First-principles data

crystal, symmetry, case, functional, mean transverse strain [%]
rhombohedral PbZrCaSrO6, #146, +0.8% axial strain in the [1-100] direction, DFT (r2SCAN), -0.269
10H-silicon carbide, #156, -1% axial strain in the [0001] direction, DFT (r2SCAN), 0.085
hcp Al, P63/mmc, -0.8% uniaxial strain along [0001], DFT (r2SCAN), 0.143
rhombohedral zinc hexafluorozirconate (ZnZrF6), #148, -0.8% axial strain in the [0001] direction, DFT-PBEsol, 0.323
tetragonal Nb3Ta2Ti, #123, -3% axial strain in the [110] direction, DFT (r2SCAN), 1.290
trigonal Co2ZrP2, #164, +1% axial strain in the [11-20] direction, DFT (r2SCAN), -0.310
Li4OBr2, I4/mmm, +1.5% uniaxial strain along [110], hybrid DFT (HSE06), -0.466
rhombohedral Al3ScInN5, #160, -2.4% axial strain in the [0001] direction, DFT (r2SCAN), 0.563